DFT results

compound; symmetry; case; theory; result
C22H40N10O8; P-1, #2; -; r2SCAN+rVV10 shifted to the HSE06 gap; "energy at which direct absorption first reaches 1 per micrometre 4.91 eV; calculated absorption onset energy minus bandgap 0.00 eV; energy at which direct absorption first reaches 10 per micrometre 4.93 eV; direct absorption coefficient at 589 nm 0.00 per μm; ideal PCE at 0.5 μm absorber thickness (direct transitions only) 0.0 %"
potassium yttrium cadmium bromide KYCdBr6; P-31c, #163; -; r2SCAN+rVV10; ΔE(VB1–VB2) 0.00 eV
HgSnSe; Cmme; -; r2SCAN+rVV10; "Im ε_inter at ħω = 0.5 eV 21; Im ε_inter at ħω = 0.75 eV 13; Im ε_inter at ħω = 1 eV 11; Im ε_inter at ħω = 1.25 eV 13; Im ε_inter at ħω = 1.5 eV 17; Im ε_inter at ħω = 2 eV 32"
Ca2TeO5; P21/c, #14; -; r2SCAN meta-GGA; "electron effective mass along b 0.57 m_e; electron mass 5° off the a-axis 0.58 m_e; effective mass of electrons at an angle of 5° to the normal of the ab plane 0.78 m_e"
potassium gadolinium iodide K3GdI6; C2, #5; -; r2SCAN+rVV10; enthalpy of formation -1.63 eV atom⁻¹
YRhInAl4 intermetallic; P4/mmm, #123; -; r2SCAN meta-GGA; "stiffness coefficient c11 200 GPa; stiffness coefficient c12 46.0 GPa; stiffness coefficient c13 48.3 GPa; stiffness coefficient c33 196 GPa; stiffness coefficient c44 58.9 GPa; stiffness coefficient c66 56.6 GPa"
SrZrSi3O9; P-6c2; -; HSE06 hybrid DFT; "calculated E_g (direct) 6.70 eV; calculated band gap with SOC 6.52 eV"
Tb3Au5Zn intermetallic; Cmcm, #63; -; r2SCAN meta-GGA; enthalpy of formation -0.88 eV atom⁻¹
Ba4InBi intermetallic; C2/c, #15; -; HSE06 hybrid DFT; calculated VBM–CBM gap 0.00 eV
sodium lithium magnesium chloride Na3Li3MgCl8; R-3m, #166; -; r2SCAN meta-GGA; atomic volume 20.5 Å3/atom
barium strontium ruthenium oxide Ba3SrRu2O9; C2/c, #15; recoil-free γ-ray resonance absorption by ruthenium-99; r2SCAN meta-GGA; "isomer shift at Ru nuclei with respect to a metallic Ru absorber 0.08 mm/s; Ru Mössbauer quadrupole coupling constant e²qQ -0.16 mm/s; EFG tensor eigenvalue V_zz for Ru -2.01 ×10²¹ V/m²; η_Q(Ru) 0.59"
TaSe2S; Cmcm, #63; -; r2SCAN+rVV10; "average Bader charge of Ta 1.89 e; average Bader charge of Se -0.57 e; average Bader charge of S -0.74 e"
CsAtCl6; R-3m, #166; -; r2SCAN + spin-orbit coupling; "energy separation of the spin-split valence bands 0.00 meV; valence-band spin-splitting coefficient α 0.00 eV Å; spin-orbit-induced spin splitting in the conduction band 0.00 meV; SOC-induced spin-splitting parameter α (conduction band) 0.00 eV Å"
SrSn(IO3)6; R-3, #148; -; r2SCAN meta-GGA; "Bader volume averaged over Sr sites 16.8 Å3; Bader volume averaged over Sn sites 10.1 Å3; Bader volume averaged over I sites 16.0 Å3; Bader volume averaged over O sites 14.2 Å3"
Mg5Ag4Ga intermetallic; P4/mmm, #123; -; r2SCAN meta-GGA; "orbital-resolved DOS at E_F for Ag 4d (eV⁻¹ per Ag atom) 0.027; orbital-resolved DOS at E_F for Ga 4s (eV⁻¹ per Ga atom) 0.11; orbital-resolved DOS at E_F for Ga 4p (eV⁻¹ per Ga atom) 0.53"
C6H10N4O4; P-1; -; r2SCAN+rVV10; "electron occupation of the 2p subshell per carbon atom 2.2; carbon 2p band centre (filled states only, valence band top at zero) -5.49 eV; electron occupation of the 1s subshell per hydrogen atom 0.6; hydrogen 1s band centre (filled states only, valence band top at zero) -5.49 eV; electron occupation of the 2p subshell per oxygen atom 4.6; oxygen 2p band centre (filled states only, valence band top at zero) -3.24 eV"
Ba2SiN2; Cmce; -; r2SCAN meta-GGA; "Bader volume averaged over Ba sites 26.1 Å3; Bader volume averaged over Si sites 17.5 Å3; Bader volume averaged over N sites 19.6 Å3"
Ni2Sb3As; Pm, #6; -; r2SCAN meta-GGA; N(E_F) with SOC 0.39 per eV per atom
rubidium osmium chloride Rb2OsCl6; I4/mmm, #139; -; HSE06 hybrid DFT; calculated VBM–CBM gap 1.52 eV
KCa2AtO6; R3; -; r2SCAN meta-GGA; enthalpy of formation -1.77 eV atom⁻¹
CoMn3(PO4)4; Pm, #6; -; r2SCAN+U; atomic volume 11.4 Å3/atom
C12H8Ag2N4; C2/c; -; r2SCAN+rVV10; "stiffness coefficient c11 62.7 GPa; stiffness coefficient c12 62.0 GPa; stiffness coefficient c13 33.7 GPa; stiffness coefficient c22 130 GPa; stiffness coefficient c23 28.1 GPa; stiffness coefficient c33 34.5 GPa"
cesium mercury cadmium fluoride CsHgCdF6; C2/m, #12; -; r2SCAN meta-GGA; "electron occupation of the 2p subshell per fluorine atom 5.7; fluorine 2p band centre (filled states only, valence band top at zero) -2.27 eV"
Y2MnSn2 intermetallic; C2/m, #12; -; r2SCAN meta-GGA; enthalpy of formation -0.69 eV atom⁻¹
MnSn3Br8; R-3m; -; r2SCAN+U+rVV10; atomic volume 32.4 Å3/atom
barium magnesium zinc arsenide Ba2MgZnAs4; I-4m2, #119; -; r2SCAN+rVV10; "minimum magnesium–arsenic bond distance d_min 2.60 Å; minimum zinc–arsenic bond distance d_min 2.60 Å; NN As–As separation 2.93 Å; minimum barium–arsenic bond distance d_min 3.34 Å"
ZrNi2Au intermetallic; I-4m2, #119; -; r2SCAN meta-GGA; "Im ε_inter at ħω = 3 eV 26; Im ε_inter at ħω = 5 eV 6.3"
K2HgAuCl6; C2/m; -; r2SCAN+rVV10; largest sphere-integrated spin magnetisation 0.39 μ_B
Rh6Ir2Zn; C2/m; -; r2SCAN meta-GGA; atomic volume 13.8 Å3/atom
ScIn2VO6; R3; -; HSE06 hybrid DFT; calculated VBM–CBM gap 2.53 eV
zirconium telluride Zr2Te3; C2/m, #12; -; r2SCAN+rVV10; stiffness coefficient c46 14.7 GPa
C10H8F2O2; P1; -; HSE06 hybrid DFT; calculated VBM–CBM gap 4.61 eV